DFT results

| compound | symmetry | method | result |
|---|---|---|---|
| MnFeCoAl | F-43m, No. 216 | r2SCAN | interband ε2 (3 eV) 19; interband ε2 (5 eV) 6.9 |
| RbTlFeBr4 | P2_1, No. 4 | r2SCAN+U+rVV10 shifted to the HSE06 gap | refractive index at long wavelengths 1.87; electronic permittivity 3.51; refractive index at 589 nm 1.92; birefringence at long wavelengths 0.048; birefringence at 589 nm 0.055; Abbe number 23 |
| AgZn3 | Pmmn, No. 59 | r2SCAN | interband ε2 (0.5 eV) 58; interband ε2 (0.75 eV) 25; interband ε2 (1 eV) 12; interband ε2 (1.25 eV) 9.2; interband ε2 (1.5 eV) 9.4; interband ε2 (2 eV) 27 |
| YSc2RhAl3Si2 | Amm2, No. 38 | r2SCAN | mean Bader basin volume (Y) 14.9 Å³; mean Bader basin volume (Sc) 11.6 Å³; mean Bader basin volume (Rh) 32.8 Å³; mean Bader basin volume (Al) 9.9 Å³; mean Bader basin volume (Si) 29.5 Å³ |
| Sc2Mn4Cu3C3 | C2/c, No. 15 | r2SCAN | states at the Fermi level 0.49 per eV per atom |
| NbFe | R-3m, No. 166 | r2SCAN | mean Bader basin volume (Nb) 15.9 Å³; mean Bader basin volume (Fe) 13.6 Å³ |
| Zr8Sn2Sb | C2/m, No. 12 | r2SCAN | plasma frequency 2.51 eV; rms Fermi velocity 2.42 ×10⁵ m/s; resistivity times mean free path 21.2 ×10⁻¹⁶ Ω m²; lowest plasma frequency 2.08 eV; highest plasma frequency 2.72 eV; resistivity times mean free path along best axis 17.7 ×10⁻¹⁶ Ω m² |
| C4H12ClP | P6_3mc, No. 186 | r2SCAN+rVV10 | formation energy -0.32 eV per atom |